{"formula": "MnCuCd2", "sg": "P4/mmm", "case": "(001) biaxial strain, ε∥ = +2.4%, ε⊥ = 0", "xc": "PBE", "near-Fermi-level density of states (DOS, window half-width ≈ 0.2 eV) [states/eV per atom]": 0.610, "spin polarization near EF [%]": -51.26, "maximum local spin moment [μ_B]": 3.797, "average of the two in-plane principal stresses (tension taken as positive) [GPa]": 3.463}
{"formula": "γ''-iron mononitride", "case": "-1.6% [110] uniaxial strain", "xc": "optB88-vdW", "near-Fermi-level density of states (DOS, window half-width ≈ 0.2 eV) [states/eV per atom]": 0.622, "avg. Fermi velocity vF [10⁵ m/s]": 3.735, "energy relative to the unstrained structure [meV atom⁻¹]": 1.825, "uniaxial stress σ (positive in tension) [GPa]": -3.686}
{"formula": "TiCrO2", "sg": "P-3m1", "xc": "PBE", "remark": "doubtful", "near-Fermi-level density of states (DOS, window half-width ≈ 0.2 eV) [states/eV per atom]": 0.626, "spin polarization near EF [%]": 51.93, "maximum local spin moment [μ_B]": 3.258}
{"formula": "La2NiSiO6", "sg": "P4/mmm", "xc": "PBE", "near-Fermi-level density of states (DOS, window half-width ≈ 0.2 eV) [states/eV per atom]": 0.183, "spin polarization near EF [%]": -49.92, "maximum local spin moment [μ_B]": 0.505}
{"formula": "ZrTaSiGe", "sg": "Pmm2", "case": "(010) biaxial strain, ε∥ = +1%, ε⊥ = 0", "xc": "PBEsol", "near-Fermi-level density of states (DOS, window half-width ≈ 0.2 eV) [states/eV per atom]": 0.444, "energy relative to the unstrained structure [meV atom⁻¹]": 3.029, "average of the two in-plane principal stresses (tension taken as positive) [GPa]": 2.950}
{"formula": "PtSn4", "sg": "Ccce", "xc": "rSCAN", "near-Fermi-level density of states (DOS, window half-width ≈ 0.2 eV) [states/eV per atom]": 0.281}
{"formula": "InBP2", "sg": "P3m1", "xc": "r2SCAN", "near-Fermi-level density of states (DOS, window half-width ≈ 0.2 eV) [states/eV per atom]": 0.047}
{"formula": "VSnSe4", "case": "ultrathin sheet, +0.8% in-plane biaxial strain", "xc": "PBEsol", "remark": "doubtful", "near-Fermi-level density of states (DOS, window half-width ≈ 0.2 eV) [states/eV per atom]": 0.466, "spin polarization near EF [%]": 48.43, "maximum local spin moment [μ_B]": 0.848}
{"formula": "A-site-ordered BaLaMn2O6", "case": "spins antiparallel between neighbouring (001) planes", "xc": "PBE", "near-Fermi-level density of states (DOS, window half-width ≈ 0.2 eV) [states/eV per atom]": 0.103, "maximum local spin moment [μ_B]": 3.088, "total energy relative to the ferromagnetically initialized calculation [meV per Mn atom]": -3.09}
{"formula": "hexagonal molybdenum monophosphide", "case": "biaxial ε∥ = +1%, (0001) plane", "xc": "LAK", "near-Fermi-level density of states (DOS, window half-width ≈ 0.2 eV) [states/eV per atom]": 0.386, "avg. Fermi velocity vF [10⁵ m/s]": 6.129}
{"formula": "Mn6ZnGeC2", "sg": "P4/mmm", "case": "+1.5% [001] uniaxial strain", "xc": "AM05", "near-Fermi-level density of states (DOS, window half-width ≈ 0.2 eV) [states/eV per atom]": 0.769, "spin polarization near EF [%]": -32.99, "maximum local spin moment [μ_B]": 1.915}
{"formula": "TeMoO6", "case": "ultrathin sheet, using the WMoO6 cell parameters", "xc": "PBE", "remark": "doubtful", "near-Fermi-level density of states (DOS, window half-width ≈ 0.2 eV) [states/eV per atom]": 0.151}
{"formula": "elemental iron (Fe)", "sg": "Im-3m", "case": "body-centred cubic before optimization", "xc": "RPBE", "near-Fermi-level density of states (DOS, window half-width ≈ 0.2 eV) [states/eV per atom]": 1.035, "avg. Fermi velocity vF [10⁵ m/s]": 3.586, "spin polarization near EF [%]": 26.86, "maximum local spin moment [μ_B]": 2.373, "experimental value": "ordered moment 2.2 μB (bcc, for Fe, 0 K, neutron diffraction)"}
{"formula": "Ti2PtNiSi4", "sg": "Pm", "case": "biaxial ε∥ = +0.8%, (001) plane", "xc": "PW91", "near-Fermi-level density of states (DOS, window half-width ≈ 0.2 eV) [states/eV per atom]": 0.376}
{"formula": "AlBSb2", "sg": "C2/m", "xc": "LDA", "near-Fermi-level density of states (DOS, window half-width ≈ 0.2 eV) [states/eV per atom]": 0.276}
{"formula": "β-CoGa", "case": "-1.6% [111] uniaxial strain", "xc": "r2SCAN", "near-Fermi-level density of states (DOS, window half-width ≈ 0.2 eV) [states/eV per atom]": 0.510, "avg. Fermi velocity vF [10⁵ m/s]": 2.649, "energy relative to the unstrained structure [meV atom⁻¹]": 2.532, "uniaxial stress σ (positive in tension) [GPa]": -5.404}